Within DFT-r2SCAN, Ga$_{3}$Al$_{5}$P$_{5}$Sb$_{3}$ (space group Pmm2) is found to have an a of 4.048 Å, a b-axis lattice constant of 4.050 Å and a c-axis lattice parameter of 22.90 Å.
Within DFT-PBEsol, a (100) film of SrInAlTe$_{4}$ (about 12 Å thick (on the ordered crystal's own axes)) is found to have an a of 6.955 Å, a b-axis lattice constant of 8.247 Å, an average distance from each atom to its closest neighbor of 2.771 Å and a thickness between the outermost atoms of 11.30 Å.
Within DFT-r2SCAN, a Mn dopant on a Mg site ($\mathrm{Mn_{Mg}}$) in MgSc$_{2}$Au (space group P4/mmm) (1 in 8) is found to have an a of 4.754 Å, a c-axis lattice parameter of 3.531 Å, an avg. dopant–NN distance (14 neighbors) of 3.094 Å and a ΔV/V (per-atom volumes) of -1.965 %.
Within DFT-r2SCAN, an As dopant on a Te site ($\mathrm{As_{Te}}$) (site 1 of 3) in MgCd$_{5}$Te$_{6}$ (space group P-4m2) (1 in 12) is found to have an a of 4.566 Å, a c-axis lattice parameter of 19.76 Å, an avg. dopant–NN distance (4 neighbors) of 2.624 Å and a ΔV/V (per-atom volumes) of -1.929 %.